Cr8Ru5 (#166), (10-11) surface plane, 7.9 Å film by PBEsol => surface energy per unit area 3.26 J/m2